Calculations on non-polar orthorhombic Hf0.5Zr0.5O2 (space group Pbcn) doped with 6.25 cat.% Sc and charge-balanced by oxygen vacancies on 1.56% of oxygen sites (Hf15Zr15Sc2O63 SQS supercell, one configuration, matched to the polar phase's (001) plane at -3% biaxial strain, own lowest-energy orientation) with r2SCAN+rVV10 yield a mean Sc charge state from Bader partitioning, positive for electron loss of 2.11 e, a mean Hf charge state from Bader partitioning, positive for electron loss of 2.72 e, a mean Zr charge state from Bader partitioning, positive for electron loss of 2.69 e and a mean O charge state from Bader partitioning, positive for electron loss of -1.36 e.